A (0001) slab of Hf₇N₈ (hafnium nitride) [R-3m] was studied in r²SCAN, where its WF equals 5.66 eV.
Li2MgOF2 [I4/mmm] was studied in r²SCAN, where its clamped-ion permittivity ε_∞ computed with the r2SCAN functional equals 2.31.
Within r²SCAN, AgMg2InTe4 [I-4] is found to have an average volume per atom of 33.9 Å³ per atom.
EuPd2PtP [P4/nmm] was studied in r²SCAN, where its heat of formation equals -0.95 eV atom⁻¹.
Al₂TeO₆ [P-31m] was studied in HSE, where its computed band gap equals 3.67 eV.
Within r²SCAN, intermetallic NaSrBi [P4/nmm] is found to have a total magnetic moment per atom of 0.00 Bohr magnetons per atom.
elpasolite Cs₂AgSbCl₆ was studied in r²SCAN, where its clamped-ion permittivity ε_∞ computed with the r2SCAN functional equals 4.22.
Within r2SCAN+rVV10, the (101) surface of LaScSe3 [Pnma] is found to have an ionisation energy of 5.22 eV.
Within r²SCAN, Ba2MgGe2 [P4/mbm] is found to have a lowest energy among non-FM spin configurations, referenced to FM of 25.8 meV per magnetic atom.
Within VASP (PBEsol), cubic BN doped with beryllium to a concentration of 10^19.2 cm⁻³ and annealed at 575 °C after growth at 1400 °C, anion share 1 and a hydrogen pressure of 10^−3.5 bar (remark: hydrogen from H2 or its compound with the anion, whichever gives it the lower chemical potential) is found to have a log10 of the free hole concentration p in cm⁻³ of 18.57, an acceptor depth of 0.174 eV and a dopant supersaturation of -0.155 eV.
Within GGA-PBE, intermetallic LaPd [Fm-3m] is found to have an average volume per atom of 27.7 Å³ per atom.
cubic perovskite KPaO₃ was studied in r²SCAN, where its average volume per atom equals 16.5 Å³ per atom.
Within HSE, wurtzite BeO [P63mc] is found to have a computed band gap of 9.63 eV. As measured, it has a band gap of 10.59 eV (ground-state structure, not zinc-blende).
WSe₂:Ta ([Ta] = 10^20.6 cm⁻³, growth temperature 650 °C, anion share 0.6) was studied in our DFT code (r2SCAN) (remark: in holes, at the solubility limit), where its log10 of the maximum achievable doping in cm⁻³ equals 20.64.
Within r²SCAN, ThCr2Si2-type BaRh₂As₂ is found to have a density of 7.66 g/cm3, an energy above the convex hull of competing phases of -100 meV per atom, an atomization energy per atom of 4.66 eV atom⁻¹ and a total DOS at the Fermi energy of 0.65 per eV per atom.
CuTcO₄ (copper technetium oxide) [I-4] was studied in r2SCAN+rVV10, where its density equals 4.16 g/cm3, its energy above the convex hull of competing phases equals 68 meV per atom and its atomization energy per atom equals 4.93 eV atom⁻¹.
Within r²SCAN, intermetallic OsBe [Pm-3m] is found to have an average volume per atom of 10.8 Å³ per atom.
the CaPbGe₂Cl₁₄ (0001) surface [P-31c] was studied in HSE06, with the vacuum from r2SCAN+rVV10, where its ionization potential from the HSE06 hybrid functional equals 9.06 eV and its HSE06 electron affinity of the most stable surface equals 6.00 eV.
Within HSE, LaNiSbO₆ [P312] is found to have a computed band gap of 3.20 eV.
Within r²SCAN, a (001) slab of TaO(AsO₄) [P2₁2₁2₁] is found to have a surface energy γ of 1.16 J/m2.
LiMg₈ScO₁₀ (lithium magnesium scandium oxide) [Cmmm] was studied in r²SCAN, where its total magnetic moment per atom equals 0.00 Bohr magnetons per atom.
Within r2SCAN+rVV10, K₂Yb₅Si₁₂ (potassium ytterbium silicide) [P-4m2] is found to have an average volume per atom of 20.5 Å³ per atom.
WS2: monolayer WS2 with 1 Au, 1 P and 1 W added, and 2 S removed, structure 48b6b7 was studied in our DFT code (PBEsol), where its energy change from the start equals -0.65 eV.
Within r²SCAN, MoN₂ (molybdenum nitride) [R3m] is found to have a density of 5.57 g/cm3 and an atomization energy per atom of 4.72 eV atom⁻¹.
ScAlCO [R-3m] was studied in r2SCAN+rVV10, where its total magnetic moment per atom equals 0.00 Bohr magnetons per atom.
A (107) slab of CaPb₂I₆ (calcium lead iodide) [I-4m2] was studied in rev-vdW-DF2, where its surface energy γ equals 0.13 J/m2.
Within r²SCAN, BeAlB₃O₇ [P-43m] is found to have a heat of formation of -2.84 eV atom⁻¹.
Within r²SCAN, NbGe2 [P6222] is found to have a total magnetic moment per atom of 0.00 Bohr magnetons per atom.
Cd knocked out of GaP at +0.8% strain was studied in PBEsol with the dimer method, where its recombination barrier equals 0.220 eV.
Within r2SCAN+rVV10, Ba3TiTe5 [Imm2] is found to have a density of 6.09 g/cm3, an energy above the convex hull of competing phases of 42 meV per atom, an atomization energy per atom of 4.32 eV atom⁻¹ and a total DOS at the Fermi energy of 0.16 per eV per atom.
Within r²SCAN, LaPa3As [I4/mmm] is found to have an average volume per atom of 25.5 Å³ per atom.
Within r2SCAN+rVV10, the intermetallic LuAcPt (001) surface [P4/nmm] is found to have a surface energy γ of 0.99 J/m2.